Calculated properties

r2SCAN+rVV10//rev-vdW-DF2 predicts that the SiHCl₃* → SiHCl₂* + Cl* step on CoSi₂(111) with Si termination and 9.0 Cl per nm² preadsorbed (slab cell with a surface area of 1.12 nm²) (remark: the same calculation in rev-vdW-DF2 missed its lab check on clean surfaces' barriers; the surface itself rearranges; the layer rearranges into a higher form than its reference, and a lower one may exist; the barrier may be too high, as the path starts above the reactants' lowest state; the saddle has no imaginary mode on a rigid slab; may include a further rebuilding of the surface; the saddle is mainly another motion than the bond's breaking) has a reverse activation barrier from the separately adsorbed products of 1.79 eV.
r2SCAN+rVV10 predicts that the etch step (*Ge)Ge(OH)3 + HF(g) → *GeH + GeF(OH)3(g) (HF breaking the last Ge-Ge back bond; once the site has reacted with 2 H2O) on H/Ge(100)-(2×1) with H-Ge-Ge-H dimers (A_cell = 1.28 nm²) (remark: this method missed its lab check on barriers) has an activation energy from the adsorbed state of 1.87 eV and an ETS (relative to separated reactants) of 1.24 eV.
DD-RSH-CAM predicts that the As(Mo) defect in molybdenite (MoS₂) (space group No. 194) (remark: this method missed its lab check) has a lower end of the stable charge-state range of -1 e.
r2SCAN+rVV10 gives the etch step (*O)2SiCl2 + HCl(g) + H2O(g) → (*O)SiCl3 + *OH + H2O(g) (HCl breaking the Si-O back bond, with H2O as the proton's relay; once the site has reacted with 1 HCl) on amorphous SiO₂ with a surface OH density of 4.1 nm⁻² (fourfold-coordinated Si, initially 1.60/1.61 Å from its O neighbors and 2.02/2.04 Å from its Cl neighbors, 1.61 Å bond dissociates, 1.45 nm² simulation cell) (remark: a proton is already shared or passed in the adsorbed state; one patch of a glass that a learned potential made; one site of one small amorphous model; the surface is metastable, as it has a lower form) a zero-point energy term ΔZPE in the reaction barrier from the adsorbed state of 0.07 eV and a zero-point contribution to the pre-reaction co-adsorption energy of the two molecules of 0.14 eV.
PBEsol on HSE06 geometries predicts that an O vacancy with added N (charge +4; spin moment 1 μB; 0.3 Å into the amorphous In2O3 from the interface; nearest its centre are N at 0.0 Å, O at 1.3 Å and O at 1.4 Å) in a stack of non-crystalline HfO₂ layer over a non-crystalline In₂O₃ underlayer (remark: atoms' shifts narrowly missed their lab check; one small model of the interface; includes a wider rearrangement of the stack; atoms move off their sites) has a defect-induced O 1s XPS binding energy shift in the initial-state approximation, averaged over the 2 atoms forming the higher-valued of 2 sets located 2.8 Å from the center of the defect of 0.85 eV, a defect-induced O 1s core-level binding-energy shift without final-state effects, for an individual atom 3.0 Å from the defect centre of 0.25 eV, a defect-induced Hf 4f core-level binding-energy shift without final-state effects, for an individual atom 3.1 Å from the defect centre of 0.61 eV, a defect-induced ΔEB(In 3d) (initial state, one atom 3.1 Å from the defect center, lower of 2 distinct values there) of 0.30 eV, a defect-induced In 3d core-level binding energy shift (initial-state approximation, single atom at 3.1 Å from the defect centre, higher-valued of 2 groups there) of 0.86 eV and a defect-induced O 1s core-level binding-energy shift without final-state effects, for an individual atom 3.4 Å from the defect centre of 0.43 eV.
ωB97M-V/SMD//B3LYP-D4 gives aqueous In-N scission with HCl as the etching species (InCl₂(H₂O)-NHIn(OH)₂(H₂O) cluster for InN) (with 3 extra waters treated explicitly, 1 mol L⁻¹ preassembled etchant, metal first coordinates the incoming group) (remark: this method missed its lab check; the metal has fewer neighbors than in many solids, so may react far more easily than its film; the metal may hold too few waters; ωB97M-V's barriers on metals are below measured ones; forms with a further bridge, which can be much lower, were left out) a Δ‡G at 25 °C (greatest increase from the reactants or any preceding local minimum) of 66.8 kJ/mol and a log10 of the pseudo-first-order Eyring rate constant per bond in s⁻¹ at 25 °C and 1 mol/L preassociated etchant of 1.1.
r2SCAN+rVV10 predicts that a C atom (in C4H10AlO; bonded to H, O and 2 C) of the adsorbed product of the step Si-H* + AlMe2(OiPr) → Si-AlMe(OiPr)* + CH4 on Si0.5Ge0.5(100)-(2×1), with one H on each dimer atom (coverage 0.82 per nm²) (remark: one random arrangement of the alloy; the product may have lower forms) has an interatomic distance between bonded C and H atoms of 1.11 Å, an interatomic distance between bonded C and O atoms of 1.42 Å, a bond distance R(C–C) of 1.52 Å and a vertical offset Δz from the highest non-H atom of the pre-adsorption surface of 3.4 Å.
HSE06 on r2SCAN+rVV10 geometries gives La-doped m-HfO₂ (P21/c), 6.25 cat% La, with 1.56% compensating O vacancies (epitaxially strained to the (111) plane of the polar phase at +3% biaxial strain, in its own lowest-energy orientation, single Hf₃₀La₂O₆₃ SQS) (remark: not checked against measurements) a highest occupied electronic level measured from that of the polar Pca2_1 film, with energies lined up at the anions of -0.05 eV and a ΔE_CBM vs polar Pca21 film (anion alignment) of 0.01 eV.
HSE predicts that Na on Zn's site next to a vacancy of O in wurtzite ZnO (space group P63mc) (net spin 0 μB at charge +1 and 1 μB at charge 0) (remark: one charge is never the lowest (negative U); such values missed their lab check) has a relaxation energy in charge state +1, from the equilibrium geometry of charge state 0 of 1.26 eV, a HR factor, q = +1, starting at the q = 0 geometry of 77, an effective phonon energy at charge +1, +1/0 configuration coordinate of 14 meV, an effective phonon energy at charge 0, +1/0 configuration coordinate of 15 meV and a PL FWHM (0 K, hole capture, initial charge 0) of 0.41 eV.
r²SCAN gives an O atom (bonded to 3 Ga; 2.96 Å from the defect) at an O vacancy (charge +2; the missing O was bonded to 3 Ga; nearest metals Ga at 1.4 Å, Ga at 2.0 Å, Ga at 2.3 Å, Ga at 2.7 Å and Ga at 3.3 Å) in amorphous Ga₂O₃ (remark: such values missed their lab check; a learned potential made the glass) a ¹⁷O QCC (C_Q) of 4.95 MHz and an asymmetry ηQ of the quadrupole coupling tensor of 0.19.
PBEsol on rescaled r2SCAN geometries gives a freestanding 1.17 nm (110) film of Nb (space group No. 229) (5 layers of atoms, upper face decorated with ordered nitrogen adatoms at an areal density of 6.4 nm⁻²) (remark: functionals differ widely on its moments) an electronic density of states D(EF) per atom of the conducting material of 1.19 states/(eV atom).
RPBE//rev-vdW-DF2 predicts that the reaction Si2H6* + Cl* → SiH3SiH2* + HCl* on Si/Ti-terminated Ti5Si3(0001) (remark: not checked against measurements; the program warned about an electronic state) has a reaction energy relative to isolated adsorbed species, without coadsorbate interactions of 2.21 eV.
PBE0-D3(BJ) on r2SCAN+rVV10 geometries predicts that the reaction Si-O + H2S → Si-SH + H-O of one molecule with one Si-O bond in non-crystalline SiO₂ with 1 mol of OH per 6 mol of Si (simulation cell Si₃₆O₇₅H₆) (attack on the Si of an SiO4 unit at one 1.61 Å bond chosen for a low saddle point, leaving O shared by 2 Si with a bridging angle of 140°) (remark: not checked against measurements; the glass is a bond-switching model) has a reactant complex energy with respect to the isolated molecule and the empty glass of -0.53 eV.
r2SCAN on HSE06 geometries predicts that As(Ge)-N(O) in rutile GeO₂ (charge +1, spin 1/2, about Cs symmetry, nucleus: O with 3 Ge at 1.87 to 1.91 Å, 2.69 Å from the atom with the most spin, mean of 2 alike) has a ¹⁷O NQCC of 7.69 MHz and an atomic spin population (Voronoi partitioning) of 0.020 electrons.
optB88-vdW//rev-vdW-DF2 predicts that the reaction Ir(cod)(Cp)* + O* → Ir(cod)* + cyclo[CH(O)CHCHCHCH]* on Ir(211) precovered with 7.7 O per nm² (1.82 nm² cell, cod: 1,5-cyclooctadiene) (remark: the same calculation in rev-vdW-DF2 missed its lab check on clean surfaces' barriers; the path may rise further; the barrier may be too low, as DFT didn't follow the whole path; only an estimate, as no saddle converged) has an activation barrier with respect to the separately adsorbed reactants of 1.38 eV.
PBEsol ΔSCF on r2SCAN+rVV10 geometries predicts that a Si atom (in C8H20N2Si; bonded to 2 N, and to O and Ru of the surface) of reacted SiH2(NHtBu)2 (split into C8H20N2Si (on O and Ru) and 2 × H (on Ru)) on Ru(0001) with one hcp-bound O atom per four top-layer Ru atoms (2×2 periodicity) (θ = 0.57 nm⁻²) (remark: its lab check passed, but had no case like this; other products may be lower) has a Si 2p3/2 core-level binding energy (CLBE, Fermi-level reference, aligned to one measured peak) of 100.51 eV.